Simulation summary

* BaCa2MgSi2O8 in P-3, at 300 K: DFT-r2SCAN κL,a 3.2 W/m-K, κph ∥ b 3.2 W/m-K, lattice thermal conductivity κl in the c direction 3.7 W/m-K
* SrFe3(P2O7)2 in P21/c, #14, for T = 600 K: r2SCAN+U phonon thermal conductivity 1.8 W/m-K, isotopically pure lattice thermal conductivity 1.8 W/m-K, lattice contribution to the thermal conductivity with 100 nm grains 1.6 W/m-K, lattice heat diffusivity 0.59 mm²/s, heat capacity at constant volume (Cv) 3.03 MJ/(m³ K), heat-capacity-weighted anharmonic linewidth (% of frequency) 4.0
* BaSbBr in P21/m, #11, for T = 300 K: r2SCAN+rVV10 (remark: metallic, and in good metals electrons carry most of the heat; the lattice part leaves out scattering by electrons, so may be too high) κL,a 2.9 W/m-K, κph ∥ b 3.5 W/m-K, lattice thermal conductivity κl in the c direction 1.9 W/m-K
* SrSiO3 (strontium metasilicate) in Pna21, #33, for T = 300 K: DFT-r2SCAN phonon thermal conductivity 3.8 W/m-K, isotopically pure lattice thermal conductivity 3.8 W/m-K, lattice contribution to the thermal conductivity with 100 nm grains 2.7 W/m-K, lattice heat diffusivity 2.3 mm²/s, heat capacity at constant volume (Cv) 1.69 MJ/(m³ K), heat-capacity-weighted anharmonic linewidth (% of frequency) 2.5
* ThCl4 (thorium chloride) in I41/a, #88, for T = 300 K: r2SCAN+rVV10 κL,a 1.5 W/m-K, κph ∥ b 1.5 W/m-K, lattice thermal conductivity κl in the c direction 2.8 W/m-K
* La2H4S in R-3m, #166, for T = 600 K: DFT-r2SCAN κL,a 7.1 W/m-K, κph ∥ b 7.1 W/m-K, lattice thermal conductivity κl in the c direction 4.5 W/m-K
* MgInCrO4 in P4122, #91, for T = 300 K: r2SCAN+U κL,a 24 W/m-K, κph ∥ b 24 W/m-K, lattice thermal conductivity κl in the c direction 26 W/m-K
* Y3GaO6 in Cmc21, #36, for T = 300 K: DFT-r2SCAN κL,a 5.6 W/m-K, κph ∥ b 4.3 W/m-K, lattice thermal conductivity κl in the c direction 7.2 W/m-K